Simulation summary

formula, space group, case, functional, remark, ¹⁷O CQ [MHz], Voronoi spin population of the atom [electrons]
monoclinic HfO2, P21/c, "Si on Hf's site, charge +1, spin 1/2, about C1 symmetry, nucleus: O with 1 Si at 1.79 Å and 2 Hf at 2.39 to 2.51 Å, 2.19 Å from the atom with the most spin", r²SCAN on HSE06 geometries, -, 6.97, 0.431
monoclinic ZrO₂, -, "O–H complex (Oᵢ–Hᵢ), charge 0, spin 1/2, about C1 symmetry, nucleus: O with 1 O at 2.04 Å, 3 Zr at 2.20 to 2.22 Å and 1 H at 2.31 Å, with the most spin", r²SCAN on HSE06 geometries, this charge is never the stable one, -9.61, 0.652